Calculated properties

crystal; space group; case; method; remark; result; experiment
tetragonal PtPd₂; I4/mmm; (001) face, 11.9 Å thick layer; r²SCAN; -; surface energy 1.7 J/m2; -
cubic calcium fluoride; Fm3̄m; (111) face, 6.2 Å thick layer; HSE; -; ionization energy 9.6 eV; CaF2 (Fm-3m): ionisation energy = 11.96 eV (printed as work function, counted from valence band top)
rhombohedral Ge₃C; R3m; -; GGA-PBEsol; doubtful; mean Fermi velocity 4.583 10⁵ m/s; -
GeSe2O6; P21/c; -; r²SCAN; -; shortest distance between two atoms 1.716 Å; -